Computed values

## Nb<sub>5</sub>Bi (Cmmm)
BEEF-vdW results
D(E) averaged from about 0.2 eV below to about 0.2 eV above E<sub>F</sub>: 0.865 states/eV per atom

## KLi<sub>2</sub>Pb<sub>2</sub>Cl<sub>8</sub> (P-1)
PET-MAD-S 1.6 (machine-learned potential) results
heat of formation: -1.55 eV atom⁻¹

## NiPt<sub>3</sub>Si<sub>8</sub> (Pm-3m), -1.2% biaxial strain in the (110) plane
r2SCAN results
reflectance (589 nm): 38.26 %
k at 193 nm: 2.064

## Ti3Ni3PtAs4 (Cm)
evGW0@r²SCAN results
calculated VBM–CBM gap: 0.90 eV

## PbIn<sub>2</sub>O<sub>4</sub> (R-3m)
r²SCAN+rVV10 results
density ρ: 7.438 g cm⁻³
mean nearest-neighbor separation: 2.125 Å
lattice constant a: 3.718 Å
c-axis lattice parameter: 28.02 Å
avg. NN distance at the Pb site (6 neighbors): 2.532 Å

## V3Se4 (P-1)
PBEsol results
D(E) averaged from about 0.4 eV below to about 0.4 eV above E<sub>F</sub>: 0.631 states/eV per atom
largest single-site spin moment (m<sub>max</sub>): 1.565 Bohr magnetons

## Rb<sub>2</sub>LaInO<sub>4</sub> (P2/m), on the lattice of Rb2LaYO4
mBJ results
remark: doubtful
orientationally averaged effective hole mass (harmonic average): 1.964 mₑ

## MoCo<sub>4</sub>Al<sub>5</sub> (P4/mmm)
OFR2 results
heat of formation: -0.49 eV atom⁻¹

## NiTaF<sub>6</sub> (I4/mmm)
HSE06 results
net magnetization: 0.12 μB/atom

## In<sub>3</sub>TiSn<sub>2</sub>O<sub>6</sub> (C2/m), C2/m order with 67% unlike pairs
HSE06 results
remark: doubtful
spin polarization P close to the Fermi level: -7.28 %

## NiPt6In (P4/mmm), +2% biaxial strain in the (100) plane, other dimensions held
r2SCAN results
mean nearest-neighbor separation: 2.755 Å
shortest In–neighbor distance in the first coordination shell: 2.815 Å
distance from indium to the furthest atom in its first coordination sphere: 2.904 Å

## Cr4Mo (R-3m), on the lattice of V4Mo
optPBE-vdW results
D(E) averaged from about 0.2 eV below to about 0.2 eV above E<sub>F</sub>: 0.855 states/eV per atom

## CaGeTe<sub>2</sub> (Fd-3m)
r2SCAN results
orientationally averaged effective hole mass (harmonic average): 0.643 mₑ
configurational energy (R-3m ordering taken as zero): 0.705 meV per atom

## Hf<sub>3</sub>WO<sub>8</sub> (P-4m2)
r2SCAN results
density ρ: 10.98 g cm⁻³
mean nearest-neighbor separation: 2.057 Å
lattice constant a: 3.556 Å
c-axis lattice parameter: 10.13 Å
avg. NN distance at the W site (4 neighbors): 2.036 Å

## B<sub>2</sub>SbAs (Cm), Cm order with 44% unlike pairs
evGW0@PBEsol results
calculated VBM–CBM gap: 1.15 eV

## CdAs<sub>2</sub>S<sub>4</sub> (R-3m)
HSE06+D3 results
remark: doubtful
orientationally averaged effective hole mass (harmonic average): 0.785 mₑ